Calculated properties

| Compound | Symmetry | System | Theory | Result |
|---|---|---|---|---|
| TiBaF$_6$ | Cmme, #67 | - | r²SCAN+D3(BJ) | cell volume per atom 13.7 Å^3/atom |
| pyrite-type SnO$_2$ | Pa$\bar{3}$, #205 | - | PET-MAD-S 1.6 (machine-learned potential) | min. optical phonon freq. at Γ (imag. as negative) 110.8 cm^-1 |
| BaO | P63/m | - | PBEsol+D3(BJ) | total energy with respect to the NaCl-type structure 303.3 meV per atom |
| SrClBr | R$\bar{3}$m, #166 | -1% biaxial strain in the (11-20) plane | DFT-r2SCAN | ΔE vs. the undeformed cell 0.909 meV per atom; half-trace of the in-plane stress tensor (compression negative) -0.475 GPa |
| AgCa$_2$LiBr$_6$ | R3, #146 | - | PBEsol+D3(BJ) | ΔE$_f$ -1.94 eV atom⁻¹ |
| CdMg$_2$O$_3$ | P4$_2$/mmc, #131 | - | DFT-HSE06 | ΔE$_f$ -2.07 eV atom⁻¹ |
| CuNiAl | P4mm, #99 | - | BEEF-vdW | ΔE$_f$ -0.23 eV atom⁻¹ |
| ordered In$_{0.75}$Ga$_{0.25}$As | Amm2, #38 | - | DFT-PBEsol | cell volume per atom 26.8 Å^3/atom |